{"compound": "KGeO6I", "space_group": "P312", "system": "-1.2% uniaxial strain along [1-100]", "method": "PBEsol", "calculated band gap [eV]": 2.7}
{"compound": "YZr2N3", "space_group": "P-3m1, trigonal", "method": "HSE06", "ΔHf [eV/atom]": -1.9}
{"compound": "Ba3GeN", "space_group": "Pm-3m", "method": "HSE06", "remark": "doubtful: it includes the strain energy of another functional's geometry", "ΔHf [eV/atom]": -0.4}
{"compound": "Co3Al2Ge2", "space_group": "Immm, orthorhombic", "method": "HSE06", "mean atomic volume [A^3/atom]": 12}
{"compound": "Cd2Mg2SeTe3", "space_group": "P3m1, trigonal", "method": "LDA", "mean atomic volume [A^3/atom]": 32}
{"compound": "NaIBr2", "space_group": "R-3m", "method": "LDA", "mean atomic volume [A^3/atom]": 34}
{"compound": "NiPt3Al8", "space_group": "Pm-3m", "method": "HSE06", "D(E) averaged from about 0.4 eV below to about 0.4 eV above EF [states/eV per atom]": 0.347}
{"compound": "Sr6ZrO8", "space_group": "Fm-3m, cubic", "method": "PET-OMat-S+D3(BJ) (machine-learned potential)", "incompressibility [GPa]": 87}